Cl2CuFV (#12), external pressure of 1.5 GPa by DFT-PBEsol (remark: doubtful: it relaxed to a cell whose proportions differ from the given one's by over 8%) => net magnetic moment μ 0.0 μ_B/atom